First-principles data

When interstitial Cl in NbAl3 in I4/mmm (another low site, Cl next to 3 Al and 2 Nb, 1.35 Å from the nearest ideal Al site) is calculated with r2SCAN meta-GGA, the shortest Cl-Al interatomic distance is 2.05 Å and the shortest Cl-Nb interatomic distance is 2.33 Å.